compound  system  method  mean internuclear distance r of the bonds taking part in the stretch [Å]
α-cristobalite SiO2(101) surface with 4.9 single silanol groups per nm²  band of the Si-O stretch of O bonded to Mo and Si (mixed with the bend of OH bonded to Si; one mode per cell) at the reacting site before the step O-Mo(NMe2)3* → O-MoH(NMe2)2* + MeN=CH2 (earlier: Mo(NMe2)4 binds at O-H and loses NMe2 as HNMe2), 1.6 nm² cell  GGA-PBEsol  1.607